Calculated properties

Task: estimate the HSE result for tetragonal SrCuI<sub>3</sub> (space group I-4m2).
Answer: net moment 0.0 μB/atom